Computed values

NiPd5 (space group C2/m) by EAM (force field) → Voigt–Reuss–Hill shear modulus 51.96 GPa, Hill-averaged Young's modulus 142.9 GPa, polycrystalline Poisson's ratio ν (Hill average) 0.375, isotropic aggregate V_P 4.758 km s⁻¹, polycrystalline transverse sound velocity 2.128 km s⁻¹, Debye temperature Θ_D from the average sound velocity 294.8 K
VMnInF₆ (space group No. 149) by MACE-MPA-0 (machine-learned potential) → Voigt–Reuss–Hill shear modulus 10.69 GPa, Hill-averaged Young's modulus 28.86 GPa, C11 75.15 GPa, C12 47.03 GPa, C13 13.39 GPa, C33 32.70 GPa
Ga₄Pt₂Zn₃ (space group No. 12) by PET-OMat-S (machine-learned potential) → Voigt–Reuss–Hill shear modulus 16.64 GPa, Hill-averaged Young's modulus 47.02 GPa, polycrystalline Poisson's ratio ν (Hill average) 0.412, isotropic aggregate V_P 3.404 km s⁻¹, polycrystalline transverse sound velocity 1.315 km s⁻¹, Debye temperature Θ_D from the average sound velocity 174.1 K
Ag₃AuCa (space group No. 107) by MACE-MPA-0 (machine-learned potential) → Voigt–Reuss–Hill shear modulus 11.38 GPa, Hill-averaged Young's modulus 32.01 GPa, C11 59.04 GPa, C12 57.03 GPa, C13 47.67 GPa, C33 97.05 GPa
In₇Pd₂Y₃ (space group No. 166) by MACE-MPA-0 (machine-learned potential) → Voigt–Reuss–Hill shear modulus 11.49 GPa, Hill-averaged Young's modulus 32.52 GPa, C11 97.44 GPa, C12 47.70 GPa, C13 45.25 GPa, C33 108.0 GPa
Cu₈Co₃ (space group No. 12) by EAM (force field) → Voigt–Reuss–Hill shear modulus 55.17 GPa, Hill-averaged Young's modulus 145.3 GPa, polycrystalline Poisson's ratio ν (Hill average) 0.317, isotropic aggregate V_P 4.810 km s⁻¹, polycrystalline transverse sound velocity 2.491 km s⁻¹, Debye temperature Θ_D from the average sound velocity 366.4 K
CaZrIrAl (space group F-43m) by WC → Voigt–Reuss–Hill shear modulus 50.75 GPa, Hill-averaged Young's modulus 134.3 GPa, C11 187.3 GPa, C12 96.48 GPa, C44 54.65 GPa
ZnCa₄Se₅ (space group No. 166) by MACE-MPA-0 (machine-learned potential) → Voigt–Reuss–Hill shear modulus 14.11 GPa, Hill-averaged Young's modulus 38.69 GPa, C11 70.58 GPa, C12 46.47 GPa, C13 31.89 GPa, C33 90.05 GPa
AlGaFe (space group No. 107) by WC → Voigt–Reuss–Hill shear modulus 95.65 GPa, Hill-averaged Young's modulus 238.9 GPa, C11 249.0 GPa, C12 116.4 GPa, C13 119.8 GPa, C33 217.3 GPa
K2ScH5 (space group P4/mmm), on the lattice of K2AlH5 by DFT-LDA → Voigt–Reuss–Hill shear modulus 16.90 GPa, Hill-averaged Young's modulus 44.10 GPa, C11 57.06 GPa, C12 12.44 GPa, C13 25.19 GPa
Mo4W5 (space group P-3m1) by PET-OMAD-S (machine-learned potential) → Voigt–Reuss–Hill shear modulus 108.3 GPa, Hill-averaged Young's modulus 287.9 GPa, C11 421.6 GPa, C12 207.1 GPa, C13 212.4 GPa, C33 418.4 GPa
Si7GeSn6 (space group Imm2) by MACE-MPA-0 (machine-learned potential) → Voigt–Reuss–Hill shear modulus 24.15 GPa, Hill-averaged Young's modulus 64.34 GPa, polycrystalline Poisson's ratio ν (Hill average) 0.332, Vickers hardness predicted by an empirical model 3.647 GPa, isotropic aggregate V_P 4.670 km s⁻¹, polycrystalline transverse sound velocity 2.342 km s⁻¹
InHSe (space group No. 2) by r2SCAN+D3(BJ) → Voigt–Reuss–Hill shear modulus 9.38 GPa, Hill-averaged Young's modulus 22.70 GPa, polycrystalline Poisson's ratio ν (Hill average) 0.210
Cu₃SrO₄ (space group No. 123) by MACE-MPA-0 (machine-learned potential) → Voigt–Reuss–Hill shear modulus 33.45 GPa, Hill-averaged Young's modulus 87.67 GPa, C11 277.8 GPa, C12 107.2 GPa, C13 24.44 GPa, C33 56.66 GPa
Pb3Fe2O4Cl2 (space group I4/mmm) by PET-OMat-S (machine-learned potential) → Voigt–Reuss–Hill shear modulus 27.44 GPa, Hill-averaged Young's modulus 69.65 GPa, C11 118.8 GPa, C12 73.07 GPa, C13 22.38 GPa, C33 49.94 GPa
KZn4P3 (space group R-3m) by MACE-MPA-0 (machine-learned potential) → Voigt–Reuss–Hill shear modulus 22.75 GPa, Hill-averaged Young's modulus 58.34 GPa, C11 98.84 GPa, C12 41.71 GPa, C13 23.48 GPa, C33 53.19 GPa
In₄NiPd (space group No. 123) by PET-OMat-S (machine-learned potential) → Voigt–Reuss–Hill shear modulus 26.26 GPa, Hill-averaged Young's modulus 70.36 GPa, C11 107.8 GPa, C12 55.36 GPa, C13 56.23 GPa, C33 106.7 GPa
Ir₂MnLa₂ (space group No. 12) by PET-OMat-S (machine-learned potential) → Voigt–Reuss–Hill shear modulus 21.69 GPa, Hill-averaged Young's modulus 60.30 GPa, polycrystalline Poisson's ratio ν (Hill average) 0.390, isotropic aggregate V_P 3.349 km s⁻¹, polycrystalline transverse sound velocity 1.422 km s⁻¹, Debye temperature Θ_D from the average sound velocity 170.3 K
B₂PSb (space group No. 160) by DFT (PBEsol) → Voigt–Reuss–Hill shear modulus 106.6 GPa, Hill-averaged Young's modulus 250.6 GPa, C11 274.5 GPa, C12 59.24 GPa, C13 42.84 GPa
IrMn₂Cr (space group No. 225) by PET-OMat-S (machine-learned potential) (remark: doubtful: the cell is unstable against strain in DFT) → Voigt–Reuss–Hill shear modulus 67.73 GPa, Hill-averaged Young's modulus 181.4 GPa, C11 228.0 GPa, C12 168.6 GPa, C44 116.5 GPa, polycrystalline Poisson's ratio ν (Hill average) 0.340
Zn₅HgTe₆ (space group No. 156) by SevenNet-l3i5 (machine-learned potential) → Voigt–Reuss–Hill shear modulus 17.50 GPa, Hill-averaged Young's modulus 46.14 GPa, C11 70.36 GPa, C12 29.84 GPa, C13 25.22 GPa, C33 79.62 GPa
GaCo₃Mn₂ (space group No. 164) by MACE-MPA-0 (machine-learned potential) → Voigt–Reuss–Hill shear modulus 96.21 GPa, Hill-averaged Young's modulus 243.2 GPa, C11 336.9 GPa, C12 107.0 GPa, C13 75.42 GPa, C33 356.0 GPa
In₅NiMn₄ (space group No. 123) by PET-OMat-S (machine-learned potential) → Voigt–Reuss–Hill shear modulus 36.58 GPa, Hill-averaged Young's modulus 92.97 GPa, C11 112.6 GPa, C12 37.06 GPa, C13 54.82 GPa, C33 89.71 GPa
Sn₂In₅ (space group No. 12) by MACE-MPA-0 (machine-learned potential) (remark: doubtful: it relaxed to a cell whose proportions differ from the given one's by over 8%) → Voigt–Reuss–Hill shear modulus 4.34 GPa, Hill-averaged Young's modulus 12.49 GPa, polycrystalline Poisson's ratio ν (Hill average) 0.439, isotropic aggregate V_P 2.374 km s⁻¹, polycrystalline transverse sound velocity 0.786 km s⁻¹, Debye temperature Θ_D from the average sound velocity 88.32 K
MoW₂ZrSi₄ (space group No. 12) by MACE-MPA-0 (machine-learned potential) (remark: doubtful: it relaxed to a cell whose proportions differ from the given one's by over 8%) → Voigt–Reuss–Hill shear modulus 34.65 GPa, Hill-averaged Young's modulus 97.59 GPa, polycrystalline Poisson's ratio ν (Hill average) 0.408, isotropic aggregate V_P 5.022 km s⁻¹, polycrystalline transverse sound velocity 1.979 km s⁻¹, Debye temperature Θ_D from the average sound velocity 266.9 K
InSe2 (space group P1) by DFT (r2SCAN) → Voigt–Reuss–Hill shear modulus 8.08 GPa, Hill-averaged Young's modulus 20.88 GPa, polycrystalline Poisson's ratio ν (Hill average) 0.293, isotropic aggregate V_P 2.313 km s⁻¹, polycrystalline transverse sound velocity 1.252 km s⁻¹
FeMn₂Nb (space group No. 123) by SevenNet-0 (machine-learned potential) → Voigt–Reuss–Hill shear modulus 56.36 GPa, Hill-averaged Young's modulus 155.1 GPa, C11 315.6 GPa, C12 149.6 GPa, C13 185.1 GPa, C33 227.5 GPa
CaCd₃O₄ (space group No. 65) by DFT (PBEsol) → Voigt–Reuss–Hill shear modulus 53.72 GPa, Hill-averaged Young's modulus 142.5 GPa, polycrystalline Poisson's ratio ν (Hill average) 0.326, isotropic aggregate V_P 5.464 km s⁻¹, polycrystalline transverse sound velocity 2.776 km s⁻¹
BaCo2O3 (space group Cmmm) by PET-OMat-S (machine-learned potential) → Voigt–Reuss–Hill shear modulus 40.36 GPa, Hill-averaged Young's modulus 104.4 GPa, polycrystalline Poisson's ratio ν (Hill average) 0.293, isotropic aggregate V_P 5.045 km s⁻¹, polycrystalline transverse sound velocity 2.727 km s⁻¹, Debye temperature Θ_D from the average sound velocity 363.7 K
GaInB₂N₄ (space group No. 121) by MACE-MPA-0 (machine-learned potential) → Voigt–Reuss–Hill shear modulus 108.6 GPa, Hill-averaged Young's modulus 279.6 GPa, C11 296.4 GPa, C12 159.1 GPa, C13 173.6 GPa, C33 384.1 GPa
Cs₃TeO₄F (space group No. 140) by DFT (PBEsol) → Voigt–Reuss–Hill shear modulus 12.29 GPa, Hill-averaged Young's modulus 31.32 GPa, C11 35.39 GPa, C12 12.90 GPa, C13 18.57 GPa
AgBGeSe₄ (space group No. 82) by MACE-MPA-0+D3(BJ) (machine-learned potential) → Voigt–Reuss–Hill shear modulus 14.01 GPa, Hill-averaged Young's modulus 38.19 GPa, C11 62.04 GPa, C12 32.09 GPa, C13 43.62 GPa, C33 54.83 GPa